DFT results

| Crystal | Symmetry | Theory | Remark | Result |
|---|---|---|---|---|
| monoclinic ordered AgTe0.5S1.5 | Cc | r2SCAN | - | energy difference ΔE (non-polar reference minus polar structure) 69.0 meV atom⁻¹ |
| Ca4SmO(BO3)3 | Cm | r2SCAN | signs depend on the cell's orientation | linear electro-optic coefficient r11 0.89 pm/V; linear electro-optic coefficient r13 0.72 pm/V; linear electro-optic coefficient r23 -0.69 pm/V; linear electro-optic coefficient r51 0.35 pm/V |